crystal & symmetry & case & functional & remark & electron affinity [eV] & measured \\
\hline
HfO2 & P42/nmc & (100) surface, 12.6 Å film & DFT (PBEsol) & - & 2.0 & HfO2 (phase not stated): electron affinity 2.7 eV \\
zinc-blende gallium monoarsenide(110) surface & F$\bar{4}$3m, No. 216 & t$_{film}$ = 12.2 Å & HSE06@PBE & - & 3.8 & electron affinity 4.07 eV (single crystal, (110) face, photoelectric threshold minus gap) \\
KMgBi & - & thin (100)-oriented layer, ≈7-Å-thick layer with the outermost K substituted by In, indices in the ordered crystal's lattice basis & hybrid DFT (HSE06) & - & 4.2 & - \\
YSc4N5 & C2/m & (100) surface, 9.4 Å film & hybrid DFT (HSE06) & - & 2.9 & - \\
Lu2Se3 & Immm & (010) surface, 8.3 Å film & PBE0@PBE & - & 3.2 & - \\
chalcopyrite-type zinc tin antimonide(110) surface & - & t$_{film}$ = 4.5 Å & rev-vdW-DF2 & - & 4.3 & - \\
wurtzite AgBr & P63mc & (11-20) surface, 4.4 Å film & DFT (PBEsol) & - & 3.8 & AgBr (Fm-3m): electron affinity 3.5 eV \\
In$_3$Al$_2$GaS$_6$ & - & 2D form & DFT (PBE) & doubtful & 4.4 & - \\